Computed values

We ran r2SCAN+rVV10 on tetragonal rhenium aluminum silicide (ReAlSi) in P4/nmm, tetragonal and found that its net moment is 0.00 μB/atom.
When rhombohedral strontium platinum germanide (SrPt$_2$Ge) in R$\bar{3}$m, rhombohedral is calculated with r²SCAN, the energy of formation is -0.77 eV/atom.
When tetragonal magnesium zirconium nitride (MgZrN$_2$) in I4$_1$/amd, tetragonal is calculated with r²SCAN, the electronic permittivity behind the polarons is 8.04 and the static permittivity behind the polarons is 51.2.
When tetragonal potassium copper sulfide (KCuS) in P4/nmm, tetragonal is calculated with r²SCAN, the volume is 20.3 Å³/atom.
We ran r2SCAN+rVV10 on orthorhombic lead chloride iodide in Pnma, orthorhombic and found that its lowest optical vibration at Γ is 14 cm⁻¹, its highest vibration at Γ, with the longitudinal shift is 205 cm⁻¹ and its mean frequency of the polar vibrations is 36 cm⁻¹.
When cubic actinium cobalt gallium oxide (Ac$_2$CoGaO$_6$) in Fm$\bar{3}$m, cubic is calculated with r2SCAN+U, the shear modulus is 121 GPa and the Young's modulus is 301 GPa.
When monoclinic lithium nickel oxide (LiNi$_3$O$_4$) in C2/m, monoclinic is calculated with r2SCAN+U, the energy of formation is -1.37 eV/atom.
We ran r²SCAN on cubic intermetallic IrInSn in F$\bar{4}$3m, cubic and found that its mean ε2 of the transitions between bands from 800 to 2500 nm is 17.2, its mean absorption of a small sphere in water from 700 to 1350 nm is 6.0 μm² per μm³ and its mean absorption of a small sphere in water from 400 to 700 nm is 23.0 μm² per μm³.
We ran r²SCAN on Li2Mo2O7 in C2/m (remark: without LO-TO splitting) and found that its top optical phonon is 962 cm-1.
When tetragonal intermetallic TcOsAl$_2$ in P4/nmm, tetragonal is calculated with r²SCAN, the volume is 13.8 Å³/atom.
When hexagonal intermetallic LuPdZn in P$\bar{6}$2m, hexagonal is calculated with GGA-PBE, the net moment is 0.00 μB/atom.
We ran r²SCAN on trigonal intermetallic Sr$_2$YbPt$_2$ in P$\bar{3}$m1, trigonal and found that its density is 8.89 g/cm³, its cohesive energy is 4.24 eV/atom and its states at Fermi level is 0.518 per eV per atom.